First-principles data

[r2SCAN+D3(BJ)-ATM] monoclinic CH7P7O4 (Pc), -1% biaxial strain in the (100) plane: volume = 14.3 Å³ per atom
[rVV10] monoclinic C29H23OP (Cc), at 1 GPa: lowest optical phonon at the zone centre (negative if imaginary) = 33.85 cm⁻¹
[optPBE-vdW] MoSeTe (P1): density of states within about 0.4 eV of the Fermi level = 0.328 states/eV per atom
[r²SCAN] monoclinic HfSi8Ti2Zr (Pm), +1.6% biaxial strain in the (100) plane: volume = 15.8 Å³ per atom
[BLYP] hexagonal BCo6Ge2 (P-62m): density of states within about 0.2 eV of the Fermi level = 1.067 states/eV per atom, spin polarisation near the Fermi level = -47.43 %, largest spin moment on one atom = 0.998 μB
[PBEsol] Al6N3As2Sb (Cm) (remark: doubtful): density of states within about 0.4 eV of the Fermi level = 0.133 states/eV per atom
[LDA] rhombohedral BeHg3S4 (R3m) (remark: doubtful: it includes the strain energy of another functional's geometry): energy of formation = -0.36 eV per atom
[r²SCAN] HfTaSiGe (P21/m): volume = 16.6 Å³ per atom
[PBEsol] monoclinic ordered ZnS0.5Se0.5 (Cm): volume = 20.7 Å³ per atom
[HSE06] PbBiAsO5 (P-1): transverse speed of sound in a polycrystal = 1.765 km/s, elastic Debye temperature = 226.6 K
[r2SCAN-L] HgZn4S2Te3 (R3m): calculated band gap = 0.00 eV
[PBEsol] tetragonal Ge2Mo2W (P4/mbm): volume = 15.0 Å³ per atom
[LDA] GeBr3 (R-3): volume = 31.3 Å³ per atom
[LDA] tetragonal F5KPb2 (I4/mmm): mean electron mass = 0.50 electron masses
[PET-MAD-S 1.6 (machine-learned potential)] triclinic AgAlBr3Cl (P1) (remark: without LO-TO splitting): top optical phonon = 462 cm⁻¹
[vdW-DF-cx] tetragonal NbPt12Sb2Zr (I4/mmm) (remark: doubtful: it includes the strain energy of another functional's geometry): energy of formation = -0.46 eV per atom
[r²SCAN] orthorhombic ordered Sn0.25Ge0.125Si0.625 (Cmm2): volume = 23.7 Å³ per atom
[PBEsol+DMFT] Mn7Ge (Fm-3m): largest lasting moment of a d shell in the paramagnet = 3.609 μB, largest instantaneous moment of a d shell = 3.747 μB
[PET-OMat-S (machine-learned potential)] orthorhombic Ba2GaZn (Imm2): volume = 32.6 Å³ per atom
[PET-OMAD-S (machine-learned potential)] AlIn3Ga4P6Sb2 (Pm): volume = 24.1 Å³ per atom
[r²SCAN] monoclinic Ag2CoSn4 (C2/m), on the lattice of PdAg2Sn4: bulk modulus = 49 GPa
[HSE06] orthorhombic Cd2Pb2SeTe3 (Fmm2), on the lattice of Cd2Hg2SeTe3: mean distance to the nearest neighbour = 2.720 Å, mean distance from the Pb site to its 4 nearest neighbours = 2.959 Å
[PBEsol] Ru2PtPdNi4 (Pmm2), +2% biaxial strain in the (010) plane: volume = 12.5 Å³ per atom
[PET-OMat-S (machine-learned potential)] trigonal As2Ga2InN (P3m1): shear modulus (Hill average) = 11.55 GPa, Young's modulus (Hill average) = 32.62 GPa, elastic constant C11 = 66.98 GPa, elastic constant C12 = 62.60 GPa, elastic constant C13 = 43.23 GPa, elastic constant C33 = 140.3 GPa